DFT results

Iron-site tin in L21 Co₂FeSi (25% Sn) was studied in DFT (LDA), where its density of states within about 0.4 eV of the Fermi level equals 1.074 states/eV per atom, its spin polarisation near the Fermi level equals -51.13 %, its net spin moment of the cell equals 14.26 μB and its largest spin moment on one atom equals 2.491 μB.